Simulation summary

| Compound | Case | Method | Remark | Log10 of the binding constant at 25 °C | Standard Gibbs energy of reaction at 25 °C [kJ/mol] |
|---|---|---|---|---|---|
| the aqueous equilibrium [CeF4(H2O)4]⁻ + F⁻ ⇌ [CeF5(H2O)]²⁻ + 3 H2O | - | ωB97M-V/SMD//B3LYP-D4 with 12 explicit outer waters | this method missed its lab check; the method's mean absolute error on like measurements is 1.8 log units | -2.8 | 15.9 |
| C2H4NO2⁻ binding to [Y(H2O)8]³⁺ in water to give [Y(C2H4NO2)(H2O)6]²⁺ with release of 2 H2O | ligand, in any protonation state: glycinate | ωB97M-V/SMD//B3LYP-D4 with 12 explicit outer waters | this method missed its lab check; the method's mean absolute error on like measurements is 1.8 log units | 5.0 | -28.5 |